Computed values

With r2SCAN+rVV10, we obtain for a free-standing HfO₂ slab (parent phase: tetragonal P42/nmc, orientation: (001), cation layers: 5) (indices based on a 3.6 × 3.6 × 5.2 Å unit cell, bare surfaces) (remark: not checked against measurements; it may have no barrier to the lower form; only metastable) a layer-averaged cation Bader charge (cation layer 1 from the surface, mean of top and bottom) of 2.59 e, a layer-averaged cation Bader charge (cation layer 2 from the surface, mean of top and bottom) of 2.65 e and a layer-averaged cation Bader charge (cation layer 3 from the surface, mean of top and bottom) of 2.66 e.

Calculations on a freestanding (100)-oriented ZrO₂ thin film 6 cation layers thick, cut from the ferroelectric orthorhombic Pca2_1 phase (polar c axis, coverage of 3 H₂O per 26 Å² on each face) with r2SCAN+rVV10 (remark: not checked against measurements; some molecules are loosely bound and turn easily; sensitive to the arrangement of H) yield an average cation Bader charge in cation layer 1 (counted from the surface with the higher vacuum level) of 2.70 e, an average cation Bader charge in cation layer 2 (counted from the surface with the higher vacuum level) of 2.68 e, an average cation Bader charge in cation layer 3 (counted from the surface with the higher vacuum level) of 2.68 e, an average cation Bader charge in cation layer 4 (counted from the surface with the higher vacuum level) of 2.68 e, an average cation Bader charge in cation layer 5 (counted from the surface with the higher vacuum level) of 2.68 e and an average cation Bader charge in cation layer 6 (counted from the surface with the higher vacuum level) of 2.70 e.

With r2SCAN+rVV10, we obtain for a free-standing (100) film of 5 cation layers cut from monoclinic (P21/c) Hf0.5Zr0.5O2 (Hf and Zr in alternate planes, bare) (remark: not checked against measurements) an average cation Bader charge in cation layer 1 (counted from the surface with the higher vacuum level) of 2.57 e, an average cation Bader charge in cation layer 2 (counted from the surface with the higher vacuum level) of 2.65 e, an average cation Bader charge in cation layer 3 (counted from the surface with the higher vacuum level) of 2.66 e, an average cation Bader charge in cation layer 4 (counted from the surface with the higher vacuum level) of 2.63 e and an average cation Bader charge in cation layer 5 (counted from the surface with the higher vacuum level) of 2.58 e.